[RPBE-D3//r2SCAN+rVV10] SiH2Cl2 adsorbed on fluorinated rutile TiO2(110), with 5.2 terminal F and 5.2 bridging F per nm², coverage 0.87 per nm², intact (remark: not checked against measurements; depends on the slab's thickness; the surface is metastable, as it has a lower form; at best metastable, as a reacted form is lower in r2SCAN+rVV10): adsorption energy (negative if bound) = -0.34 eV
[r2SCAN ΔSCF] a-InGaZnO₄ (low density, 5.24 g/cc), Zn atom (neighbours O at 1.80, 1.89 and 2.10 Å; nearest metal Ga at 2.63 Å; 2.49 Å from the defect) at an O vacancy (charge +2; the missing O was bonded to 2 Ga and 2 Zn; nearest metals Zn at 1.8 Å, Zn at 2.5 Å, Ga at 2.5 Å, Ga at 2.6 Å and Zn at 3.5 Å) (remark: not checked against measurements; a learned potential made the glass; includes a lasting rearrangement of the glass; without the cell's charged background, about 0.2 eV higher per unit of positive charge): core-level Zn 2p binding-energy shift (relative to its element's mean in the defect-free film) = 0.92 eV
[scalar-relativistic ωB97M-V] isolated neutral Sb–Pt atom pair, energy: CM frame, scattering: classical, potential: repulsive part, state: lowest found (remark: not checked against measurements): momentum-transfer cross section (at 100 eV) = 5.70 Å², momentum-transfer cross section (at 300 eV) = 3.80 Å², momentum-transfer cross section (at 1000 eV) = 2.19 Å², momentum-transfer cross section (at 3000 eV) = 1.24 Å²
[B2GP-PLYP-D3(BJ)//ωB97X-D3(BJ)] gaseous IrO2(OH), name: hydroxodioxoiridium (remark: not checked against measurements): vertical electron affinity = 1.42 eV, adiabatic electron affinity = 1.97 eV, anion vertical detachment energy = 2.95 eV
[DFT-LDA] SrZrO₃ crystallized in a perovskite lattice, 0% biaxially strained (110) film, P1̄ structure, pseudo-cubic axes a ≤ b, single-domain fixed-strain response at 0 K (remark: not checked against measurements): mean static permittivity = 32.7, static permittivity normal to the film = 33.7, static permittivity along a = 35.5, static permittivity along b = 31.7, static permittivity along c = 30.7
[rev-vdW-DF2//r2SCAN+rVV10] H₂S on GaN(0001) terminated by a 3:1 mix of NH₂ and NH₃ on the top Ga atoms, molecular adsorption, coverage 0.95 nm⁻² (remark: not checked against measurements; the slab has an unscreened polarization field): adsorption energy (negative if bound) = -0.22 eV
[LAK on r2SCAN geometries] amorphous Ga-Zn-O with Ga:Zn = 2:1, O atom (bonded to 3 Ga at 1.88 to 1.91 Å), defect-free, melt-quenched sample 2 (remark: such values missed their lab check; a learned potential made the glass): quadrupole coupling C_Q of ¹⁷O = 5.95 MHz
[rev-vdW-DF2] Si-terminated C49-TiSi₂(021) slab (cell edges a < c < b) with adsorbed CH₃CCH: zero-point energy change on adsorption = 0.08 eV, net Bader charge on the adsorbate = -1.49 e, work function change on adsorption (one adsorbate per 1.36 nm²) = -0.36 eV, highest harmonic wavenumber of the adsorbate = 3004 cm-1
[r2SCAN ΔSCF] amorphous In2O3, In atom (neighbours O at 2.05, 2.13, 2.16, 2.17 and 2.37 Å; H at 1.93 Å; nearest metal In at 3.03 Å; 1.93 Å from the defect) at interstitial H (charge -1; as H on metal; nearest metals In at 1.9 Å, In at 2.0 Å, In at 2.9 Å, In at 3.0 Å and In at 3.2 Å) (remark: not checked against measurements; a learned potential made the glass; usually not the lowest form at this charge; without the cell's charged background, about 0.2 eV higher per unit of positive charge): core-level In 3d binding-energy shift (relative to its element's mean in the defect-free film) = -0.51 eV
[PBE0-D3(BJ)] gaseous [Y(NHMe)3]2: shortest Y-N distance (centre to ligand) = 2.153 Å, longest Y-N distance (centre to ligand) = 2.367 Å, intrinsic atomic orbital charge on the central Y = 1.28 e, Bader charge on the central Y = 2.11 e, distance between the two central atoms = 3.562 Å
[DFT (PBEsol)] sodium platinum boride (NaPt₃B) (P6/mmm, No. 191), r²SCAN geometry: mean Fermi velocity = 7.73 ×10⁵ m/s
[r2SCAN+rVV10 on rescaled rev-vdW-DF2 geometries] inward hopping of O at the Ru (0001) facet, O_ads → O_sub for the weakest-bound of 3 adatoms per cell (5.2 atoms nm⁻²), minimum-energy sites, subsurface site taken within the first 2.15 Å, coadsorbates staying on the surface (remark: not checked against measurements): overall barrier (without zero-point energy) = 3.91 eV